Simulation summary

## TiNiZnIn (F-43m)
HSE06 results
calculated band gap: 0.00 eV